Calculated properties

At the r2SCAN level, Ag at a Σ = 11 (332)[1-10] symmetric tilt GB in body-centred cubic Mo (solute coverage of one atom per 0.93 nm²) (remark: this method missed its lab check) shows a segregation energy from a substitutional site in bulk Mo (negative if bound) (most stable site) of -1.02 eV.